Computed values

HfNi₂As₂ in P-3m1, #164 was studied in r²SCAN, where its lattice constant a equals 3.935 Å, its lattice constant c equals 5.897 Å, its density equals 9.360 g/cm³, its mean distance to the nearest neighbour equals 2.390 Å and its shortest distance between two atoms equals 2.292 Å.

Chlorine substituting for boron in YPt₆B₂ in P-31m, #162 (1 in 6) was studied in r²SCAN, where its lattice constant a equals 5.552 Å, its lattice constant c equals 5.490 Å, its mean distance from the doped site to its 6 nearest neighbours equals 3.003 Å and its change in volume per atom equals -0.472 %.

Within r²SCAN, gallium substituting for platinum (site 1 of 3) in PtPdSi in Pm, #6 (1 in 12) is found to have a lattice constant a of 6.459 Å, a lattice constant b of 3.487 Å, a lattice constant c of 6.596 Å, a mean distance from the doped site to its 4 nearest neighbours of 2.562 Å and a change in volume per atom of 0.344 %.

Bismuth substituting for antimony (site 2 of 2) in Ga₃PAsSb in Cm, #8 (25% Bi) was studied in r²SCAN, where its lattice constant a equals 21.19 Å, its lattice constant b equals 4.060 Å, its lattice constant c equals 6.704 Å, its mean distance from the doped site to its 4 nearest neighbours equals 2.647 Å and its change in volume per atom equals 0.975 %.